First-principles data

compound  space group  method  remark  max. atomic moment [Bohr magnetons]  net magnetization [T]  abs(P(EF)) [%]  energy of the lowest non-ferromagnetic order relative to the ferromagnetic state [meV per magnetic atom]
K2SnTe2  Immm, #71  r2SCAN+rVV10  the magnetic order is undecided  0.20  0.04  34  1